Simulation summary

With r²SCAN, we obtain for V12Al3Sn (Fm-3) a formation energy of -0.15 eV/atom. With r²SCAN, we obtain for IrNi6Cu5 (Immm) (remark: doubtful) a formation energy of 0.07 eV/atom. With r2SCAN+rVV10, we obtain for FeSi2 (Cmce) a formation energy of -0.31 eV/atom. When it is measured, the formation enthalpy is -81.17 kJ/mol (beta-lebanite). Calculations on a sheet of BiIn3Sb2Te9 (Cm) (1 layer) with PET-OMat-S (machine-learned potential) (remark: doubtful: it includes the strain energy of another functional's geometry) yield a formation energy of -0.20 eV/atom. Calculations on CdHg6SeTe2S4 (Cm) with PET-OMat-S+D3(BJ) (machine-learned potential) yield a formation energy of -0.21 eV/atom. With PET-MAD-S 1.6 (machine-learned potential), we obtain for ordered Hf0.5Ti3.5Mo3 (Pm) a formation energy of -0.08 eV/atom. With optB88-vdW, we obtain for Tl2HgSnTe4 (I-42m) (remark: doubtful: it includes the strain energy of another functional's geometry) a formation energy of -0.21 eV/atom. With HSE06, we obtain for Ti2VNb2Cr2 (C2/m) a formation energy of 0.40 eV/atom. With WC, we obtain for Sr8Pd5Au (I-4) (remark: doubtful: it includes the strain energy of another functional's geometry) a formation energy of -0.50 eV/atom. Calculations on SrMg4AgZn2 (R-3m) with r²SCAN yield a formation energy of -0.08 eV/atom. With HSE06, we obtain for Mn8Ga3Ge (Amm2) (remark: doubtful: it includes the strain energy of another functional's geometry) a formation energy of -0.01 eV/atom. With PBEsol, we obtain for Zr2Fe2Cu (C2/c) a formation energy of -0.13 eV/atom. Calculations on ordered InP0.5As0.5 (Pmn21) with MS1 (remark: doubtful: it includes the strain energy of another functional's geometry) yield a formation energy of -0.24 eV/atom. With MACE-MPA-0 (machine-learned potential), we obtain for Co2Ga2Ge (P-3m1) a formation energy of -0.26 eV/atom. Calculations on In2Ga3P3S3 (Pmm2) with PET-MAD-S 1.6 (machine-learned potential) yield a formation energy of -0.62 eV/atom. With r2SCAN+rVV10, we obtain for an atomically thin sheet of MnS5F (P1) (1 layer) a formation energy of -0.58 eV/atom. With PBEsol, we obtain for ordered Pd2PtAl0.5In0.5 (I4/mmm) a formation energy of -0.52 eV/atom. With BEEF-vdW, we obtain for LiAgMn2Zr2S8 (Imm2) (remark: not the ground state; doubtful: it includes the strain energy of another functional's geometry) a formation energy of -1.08 eV/atom. Calculations on V3Mn2Fe (P4/mmm) with r²SCAN (remark: doubtful) yield a formation energy of -0.19 eV/atom. Calculations on ZrW2Cr2MoN6 (P312) with MACE-MPA-0 (machine-learned potential) yield a formation energy of -0.48 eV/atom. With r2SCAN+D4, we obtain for In3P2Sb (Pmm2) (remark: doubtful: it includes the strain energy of another functional's geometry) a formation energy of -0.27 eV/atom. Calculations on ordered Ta1.5Nb0.5Mo (P4/mmm) with PBEsol yield a formation energy of -0.13 eV/atom. Calculations on AgAlSiTeSe3 (P1) with PBEsol yield a formation energy of -0.42 eV/atom. Calculations on CoNi3Mn4 (Im-3m) with PET-OMat-S (machine-learned potential) yield a formation energy of -0.07 eV/atom. With PBEsol, we obtain for LuAlH4F2 (I4/mmm) a formation energy of -1.31 eV/atom. Calculations on Mg4Zr4Pd3AuIn4 (P-43m) with r²SCAN yield a formation energy of -0.45 eV/atom. With vdW-DF2, we obtain for ZrSn2Te2Se4 (Cm) (remark: doubtful: it includes the strain energy of another functional's geometry) a formation energy of -0.40 eV/atom. Calculations on ThCrS3 (Pnma) with HSE06 (remark: not the ground state; doubtful: it includes the strain energy of another functional's geometry) yield a formation energy of -1.64 eV/atom. With SOGGA, we obtain for Np2TaRh9 (P-3m1) (remark: doubtful: the cell isn't fully relaxed) a formation energy of -0.38 eV/atom. With MACE-MPA-0 (machine-learned potential), we obtain for Zr2VFe3 (P63/mmc) a formation energy of -0.27 eV/atom. Calculations on Cd3S2Se (C2/c) with r²SCAN yield a formation energy of -0.69 eV/atom. Calculations on AlGeS3 (P-31m) with LDA (remark: doubtful: it includes the strain energy of another functional's geometry) yield a formation energy of -0.77 eV/atom.